Cs4HFI2 (space group Cmmm) by WC -> E_form -1.72 eV per atom
Hf2W2CN3 (space group P-6m2) by LAK (remark: doubtful: it includes the strain energy of another functional's geometry) -> E_form -0.63 eV per atom
ilmenite sodium antimonate (space group R-3) by MACE-MPA-0 (machine-learned potential) -> E_form -1.80 eV per atom
Pb2SnTiO6 (space group Imm2) by rSCAN (remark: doubtful: it includes the strain energy of another functional's geometry) -> E_form -2.10 eV per atom
Ba2TiSbS6 (space group P-3m1) by GGA-PBEsol -> E_form -1.50 eV per atom
ScGe2SbTe5 (space group P3m1) by DFT-LDA (remark: doubtful: it includes the strain energy of another functional's geometry) -> E_form -0.38 eV per atom
MgMnTe4 (space group P2_1/c) by GGA-PBEsol -> E_form -0.32 eV per atom
Zr2SSe3, two-dimensional crystal by SevenNet-0 (machine-learned potential) -> E_form -1.37 eV per atom